First-principles data

Crystal  Space group  Method  Remark  Result
BaSr3Mg2As4  Cm  r2SCAN  -  hole effective mass (harmonic mean over directions) 0.483 m₀; frequency of the highest optical mode at Γ in the computed cell 275.1 cm^-1; energy relative to the composition-weighted average of Ba2MgAs2 and Sr2MgAs2 in their Cmc21 forms 17.56 meV/atom
monoclinic ZrHfS3Se  Cm, monoclinic  LDA  -  hole effective mass (harmonic mean over directions) 0.413 m₀
monoclinic CsNO2  Cm, monoclinic  r2SCAN  doubtful  hole effective mass (harmonic mean over directions) 3.609 m₀
trigonal ScKSSe  P3m1, trigonal  PBEsol  doubtful  hole effective mass (harmonic mean over directions) 0.467 m₀
trigonal Sr2BaSb2  P-3m1, trigonal  vdW-DF3-opt1  -  hole effective mass (harmonic mean over directions) 0.255 m₀; GH 14.79 GPa; Young's modulus (Voigt–Reuss–Hill average) 38.07 GPa; C11 59.59 GPa; C12 24.31 GPa
rhombohedral HgCd3S3Se  R3m, rhombohedral  GLLB-SC  -  hole effective mass (harmonic mean over directions) 0.270 m₀
RbLiO  F-43m  r2SCAN  doubtful  hole effective mass (harmonic mean over directions) 2.989 m₀
monoclinic GaIn3SeS3  Pm, monoclinic  r2SCAN  -  hole effective mass (harmonic mean over directions) 0.773 m₀
InGaSe2  P21/m  HISS  -  hole effective mass (harmonic mean over directions) 0.639 m₀; GH 7.16 GPa; Young's modulus (Voigt–Reuss–Hill average) 18.27 GPa; frequency of the highest optical mode at Γ in the computed cell 325.1 cm^-1; VRH Poisson's ratio 0.275; polycrystalline longitudinal sound velocity 2.265 km/s
tetragonal ZnCdMg2O4  P-4m2, tetragonal  BLYP  doubtful  hole effective mass (harmonic mean over directions) 0.752 m₀
Pb2Zn3CdO6  C2  r2SCAN  -  hole effective mass (harmonic mean over directions) 0.923 m₀
SrGe2S3  P-3m1  r2SCAN  -  hole effective mass (harmonic mean over directions) 0.263 m₀
rhombohedral VCu3S3Se  R3m, rhombohedral  r2SCAN  -  hole effective mass (harmonic mean over directions) 0.684 m₀
monoclinic SnSc2S4  C2/m, monoclinic  r2SCAN  -  hole effective mass (harmonic mean over directions) 0.547 m₀; frequency of the highest optical mode at Γ in the computed cell 322.6 cm^-1
tetragonal Ti2BaSrN4  P4mm, tetragonal  r2SCAN  -  hole effective mass (harmonic mean over directions) 0.941 m₀
hexagonal NaRbS  P-6m2, hexagonal  SCAN+rVV10  -  hole effective mass (harmonic mean over directions) 0.901 m₀
orthorhombic Rb2SbF5  Cmcm, orthorhombic  PBEsol  doubtful  hole effective mass (harmonic mean over directions) 7.574 m₀
YGaO3  R-3c  MS0  doubtful  hole effective mass (harmonic mean over directions) 1.649 m₀
tetragonal Zn2Pb2MgSe5  I-4m2, tetragonal  optB88-vdW  doubtful  hole effective mass (harmonic mean over directions) 0.761 m₀
triclinic NbTaSrBaO7  P1, triclinic  SG4  -  hole effective mass (harmonic mean over directions) 2.923 m₀
trigonal Rb6OTe2  P-3m1, trigonal  PBEsol+D4  doubtful  hole effective mass (harmonic mean over directions) 1.223 m₀
orthorhombic Ca2GeO4  Ama2, orthorhombic  PBEsol  -  hole effective mass (harmonic mean over directions) 1.236 m₀; GH 33.04 GPa; Young's modulus (Voigt–Reuss–Hill average) 87.92 GPa; VRH Poisson's ratio 0.330; polycrystalline longitudinal sound velocity 5.778 km/s
rhombohedral Zn3HgCdSe5  R3m, rhombohedral  r2SCAN  -  hole effective mass (harmonic mean over directions) 0.265 m₀
rhombohedral Zn3Mg2Se4Te  R3m, rhombohedral  MVS  -  hole effective mass (harmonic mean over directions) 0.519 m₀